Computed values

Calculations on a free-standing (001) slab of antipolar orthorhombic (Pbca) Hf0.5Zr0.5O2 with 6 cation layers (indexed on a 10.0 × 5.2 × 5.1 Å cell, Hf and Zr in alternate planes, bare, doped with 1 La for Hf and 1 interstitial H per 53 Å² cell, dopants in the middle layers) with one-shot HSE06 on r2SCAN+rVV10 orbitals and geometries (remark: not checked against measurements; includes a rearrangement of a face) yield an energy of solution of hexagonal La2O3 with uptake of H2O and formation of monoclinic HfO2 of 0.519 eV per La.